Formula & Space group & Case & Theory & Remark & Result \\
\hline
Si(100)-2×1 surface saturated with H–Si–Si–NH$_{2}$ dimers, all oriented the same way within a row & - & surface Si atom (bonded to H and 2 Si, and to C of the adsorbate; 1.6 Å below the adsorbate-free surface's top heavy atom) beside reacted HCOOH (inserted into a surface Si-Si bond), adsorbed at a surface density of 0.85 × 10¹⁴ per cm² & r2SCAN ΔSCF on r2SCAN+rVV10 geometries & other products may be lower & binding energy E$_{b}$ of the silicon 2p3/2 level with respect to the vacuum level of the surface without adsorbates (calibrated to one measured line) 103.84 eV; silicon 2p3/2 core-electron binding energy shift (ΔCEBE) from the same level in the substrate 0.59 eV; initial-state contribution to the substrate-referenced silicon 2p3/2 binding-energy shift 0.13 eV; Si 2p3/2 XPS shift due to final-state effects, measured from the substrate's own peak 0.46 eV \\
bare W(110) slab & - & surface W atom (bonded to 10 W, and to C of the adsorbate; level with the adsorbate-free surface's top heavy atom) beside reacted COS (split into CO (on W) and S (on W)), adsorbed at a surface density of 0.88 × 10¹⁴ per cm² & r2SCAN+rVV10 & other products may be lower & smallest bonded W–W distance 2.72 Å; W-W bond length (max) 3.20 Å; d(W–C_ads) 1.96 Å \\
SiHCl$_{3}$(ads) → SiCl$_{3}$(ads) + H(ads) on Mo$_{3}$Si(110) (Si termination, C precoverage 8.9 nm⁻²) & - & surface cell area 1.35 nm² & rev-vdW-DF2 & this method missed its lab check on clean surfaces' barriers; the surface itself rearranges; may include a further rebuilding of the surface; it binds differently on the clean surface; the clean surface's value is doubtful & TS energy shift, covered minus clean surface, gas-referenced 0.62 eV \\
wurtzite ZnO & P63mc & Rh on Zn's site, in its lowest form at each charge & DD-r2SCAN & not checked against measurements & (+2/+1) double donor level above the valence band 0.99 eV; pressure coefficient of the energy separation from the VBM up to the (+2/+1) level -12 meV/GPa; pressure coefficient of E$_{C}$ − ε(+2/+1) 27 meV/GPa \\
out-diffusion of F at the ε-TaN(10$\bar{1}$1) surface terminated by N & - & initial state: most stable site 2.15–4.3 Å deep, final state: most stable subsurface site down to 2.15 Å, moving atom: the most weakly adsorbed of 4 F per cell (4.8 nm⁻²), others remain adsorbed & rev-vdW-DF2 + harmonic transition-state theory & not checked against measurements; the saddle leads to a state with a displaced host atom & base-10 logarithm of the rate constant in s⁻¹ at 200 °C -0.8; base-10 logarithm of the rate constant in s⁻¹ at 300 °C 1.6; base-10 logarithm of the rate constant in s⁻¹ at 400 °C 3.3 \\
CH2CHNCH2 adsorbed on Al-terminated Ni2Al3(10-11) & - & - & detailed balance with unit sticking on optB88-vdW//rev-vdW-DF2 & the same calculation in rev-vdW-DF2 missed its lab check on binding energies & base-10 logarithm of the desorption rate constant in s⁻¹ at 200 °C -15.5; base-10 logarithm of the desorption rate constant in s⁻¹ at 300 °C -9.6; base-10 logarithm of the desorption rate constant in s⁻¹ at 400 °C -5.4 \\
bixbyite indium oxide & - & gallium–molybdenum defect pair (Ga$_\text{In}$–Mo$_\text{In}$), charge +2, spin 1/2, on the In site with 6 O at a mean 2.19 Å and the In site with 6 O at a mean 2.19 Å, about C1 symmetry, nucleus: In with 6 O at 2.11 to 2.30 Å, 3.37 Å from the atom with the most spin & PBEsol on HSE06 geometries & the isotropic part lacks core polarization & ¹¹⁵In isotropic hyperfine constant 338 MHz; b(¹¹⁵In) (A∥ = a + 2b) 5.08 MHz \\
intermediate on the aqueous H$_{2}$O$_{2}$ oxidation pathway for the Cd-S bond of the Cd(OH)(H$_{2}$O)$_{2}$-SH cluster representing CdS & - & 3 further explicit waters, etchant at 1 mol/L, multistep oxidation; at this point: with the bond whole and a new group other than water on the metal & B3LYP-D4/C-PCM & - & length of the Cd–S bond to the leaving group 2.460 Å \\
2H-aluminum nitride & - & calcium–calcium defect pair (Ca$_\text{Al}$–Ca$_\text{Al}$), charge +1, spin 3/2, about C1 symmetry, nucleus: Al with 4 N at 1.85 to 1.90 Å, 3.54 Å from the atom with the most spin & PBEsol on HSE06 geometries & the ground state is unsure; the isotropic part lacks core polarization & a$_{iso}$(²⁷Al) -7.23 MHz; axial part b of the aluminum-27 hyperfine interaction (A∥ = A$_{iso}$ + 2b) 0.20 MHz \\
ordered Ga$_{0.125}$Al$_{0.875}$N & #8 & barium substituting for aluminum (Ba$_\text{Al}$), atomically ordered alloy, substitution at the 2a Wyckoff site, 4 neighbouring N atoms, average site–N distance 1.90 Å, atoms exchanged with the pure elements & r2SCAN with HSE06 band edges & not converged with the cell's size; not checked against measurements & formation energy with the Fermi level at midgap 6.71 eV; preferred defect charge q with the electron chemical potential at mid-gap -1 e \\
Sc on Hf's site near the interface of monoclinic HfO2(001) on amorphous SiO2 & - & 1.1 Å from interface 2 on the m-HfO$_{2}$ side, 7-fold O-coordinated site & hybrid DFT (HSE06) & one site in one model; shallow levels aren't counted & thermodynamically stable charge state at E$_{F}$ = E$_{VBM}$ of monoclinic HfO$_{2}$ 1 e; stable charge with the Fermi level at the CBM of monoclinic HfO$_{2}$ -1 e \\
gaseous GaH(OMe) & - & name: hydrido(methoxo)gallium & binary-encounter-Bethe (BEB) theory on G0W0 levels//ωB97X-D3(BJ) & not checked against measurements & electron-impact ionization rate constant (Maxwellian EEDF, T$_{e}$ = 2 eV) 3.4e-16 m³/s; electron-impact ionization rate constant (Maxwellian EEDF, T$_{e}$ = 3 eV) 2.2e-15 m³/s; electron-impact ionization rate constant (Maxwellian EEDF, T$_{e}$ = 5 eV) 1.3e-14 m³/s; electron-impact ionization rate constant (Maxwellian EEDF, T$_{e}$ = 10 eV) 6.1e-14 m³/s \\
GaP & F-43m & recoiling Ga atom, bonded to 4 P, 144-atom cell at 0 K, kicked along [-1 0.15 0.55], 46° from pointing at a bonded neighbour, on a line that passes 1.1 Å from the P atom 4.4 Å ahead, one trajectory after a recoil of 27.1 eV & r2SCAN molecular dynamics & - & potential energy increase ΔU with respect to the ideal lattice after 5.22 fs 0.98 eV; potential energy increase ΔU with respect to the ideal lattice after 7.88 fs 2.05 eV; potential energy increase ΔU with respect to the ideal lattice after 11.99 fs 3.67 eV; potential energy increase ΔU with respect to the ideal lattice after 17.75 fs 4.60 eV; potential energy increase ΔU with respect to the ideal lattice after 26.87 fs 6.83 eV; potential energy increase ΔU with respect to the ideal lattice after 39.2 fs 13.31 eV \\
monoclinic zirconia & #14 & scandium substituting for zirconium (Sc$_\text{Zr}$), net spin moment: 1 μB for charge 0, 0 μB for charge -1 & hybrid DFT (HSE06) & the same atoms are lower as another defect; the carrier changes its orbital on the way; such barriers missed their lab check, and real ones can be far lower & electron capture barrier E$_{b}$ (classical, CCD, initial charge state q = 0) 2.35 eV \\
the gas-phase ligand exchange SiH(N(CH3)2)3 + GeH4 → SiH2(N(CH3)2)2 + GeH3N(CH3)2 & - & - & r2SCAN-D4//ωB97X-D3(BJ) & not checked against measurements & enthalpy of the singlet transition state relative to the separated reactants at 298 K 127.8 kJ/mol \\
Ge(001)-(2×1) surface terminated with hydrogen except at the reaction site & - & band of the symmetric B-H stretch of BH2 bonded to two Ge (one mode per cell) at the reacting site after the step B2H6(g) → BH3* + BH3(g) (at the two atoms of one dimer (bare Ge and bare Ge)), cell area 2.6 nm² & rev-vdW-DF2 & not checked against measurements; the product may have lower forms & surface-normal component of the infrared intensity per cell 20 km/mol \\
Si–O bond cleavage in Si(OH)$_{3}$-OH by F⁻ in aqueous solution & - & etchant 1 mol dm⁻³, 1 additional explicit solvent water, associative mechanism & LC-ωPBE-D3(BJ)/SMD//B3LYP-D4 & this method missed its lab check; the change with temperature is unreliable; with so few waters the barrier may be far off & lg(k/s⁻¹) per bond from Eyring theory at 80 °C and c(etchant) = 1 mol/L 3.2 \\
V_O near the orthorhombic Hf$_{0.5}$Zr$_{0.5}$O$_{2}$(100)/amorphous Al$_{2}$O$_{3}$ interface & - & interface 1, depth 1.3 Å into a-Al$_{2}$O$_{3}$, 3 aluminum neighbors & DFT (r2SCAN) & one site in one model; shallow levels aren't counted; includes a wider rearrangement of the stack; a lower structure may be missing & favoured charge state with the Fermi level at the valence band edge of orthorhombic Hf$_{0.5}$Zr$_{0.5}$O$_{2}$ 2 e; stable charge state with the Fermi level at the CBM of orthorhombic Hf$_{0.5}$Zr$_{0.5}$O$_{2}$ 0.00 e \\
Ge adatom on single-layer 1T-PtS$_{2}$ & - & - & rev-vdW-DF2 & not checked against measurements & E$_{ad}$, free-atom reference (negative for exothermic adsorption) -1.998 eV \\
aqueous Si-Si bond oxidation reaction Si(OH)$_{3}$-SiH$_{2}$OH + H$_{2}$O$_{2}$ (cluster model of silicon) & - & stepwise oxidative pathway, 1 M etchant, 3 added explicit waters & PBE0-D3(BJ)/SMD//B3LYP-D4 & this method missed its lab check; in ωB97M-V/SMD it lies below a neighboring minimum, so is no barrier from that side & ΔG(separated reactants → TS2) at 25 °C (H transfer) 54.1 kJ/mol \\
wurtzite Al$_{0.67}$Sc$_{0.33}$N(0001) film sandwiched between two Pt(111) electrodes under short-circuit boundary conditions & - & 8 cation planes thick, ordered alloy with zigzag chains of the rarer cation, fcc Pt strained to fit the film, abrupt single-domain model, with Ga in place of all the outermost cations at its top interface & PBEsol with a finer k-mesh on r2SCAN+rVV10 geometries & not checked against measurements & energy asymmetry between the polar states, E(P$_{up}$) − E(P$_{down}$) -0.53 J m⁻² \\
boron nitride & #216 & beryllium–vacancy defect pair (Be$_\text{B}$–V$_\text{N}$), charge +2, atom: Be with 3 N at 1.57 to 1.58 Å, part of the defect & HSE06 ΔSCF on r2SCAN geometries & such values missed their lab check, which had only other elements & Be 1s core-level shift with respect to Be_B in the -1 charge state 3.05 eV \\
carbon & #227 & zinc at a substitutional site (Zn$_\text{C}$), charge -1, spin 1/2, about C3v symmetry, nucleus: C with 3 C at 1.49 to 1.51 Å and 1 Zn at 1.78 Å, 2.93 Å from the atom with the most spin, mean of 3 alike & PBEsol on HSE06 geometries & a mean over unlike nuclei or directions & ¹³C isotropic hyperfine parameter a$_{iso}$ 2.88 MHz; dipolar part of the ¹³C hyperfine interaction, (A∥ − A$_{iso}$)/2 6.24 MHz; spin-up minus spin-down electron count in the atom's Voronoi cell 0.049 electrons \\
surface reaction TiBr$_{4}$* + SiH$_{3}$* → TiBr$_{3}$* + SiH$_{3}$Br* on the mixed Si/Ti-terminated C54-TiSi$_{2}$(131) surface (axes a < b < c) & - & - & harmonic transition-state theory on optB88-vdW//rev-vdW-DF2 & the same calculation in rev-vdW-DF2 missed its lab check on barriers; a lower path, on which other bonds change too, may exist & log10 of the forward reaction rate per site in s⁻¹ at unit coverages and 200 °C 2.8; log10 of the forward reaction rate per site in s⁻¹ at unit coverages and 300 °C 4.6; log10 of the forward reaction rate per site in s⁻¹ at unit coverages and 400 °C 5.9; log₁₀(k_−1/s⁻¹), reverse step, per site with θ = 1 for each reacting adsorbate, T = 300 °C 5.3 \\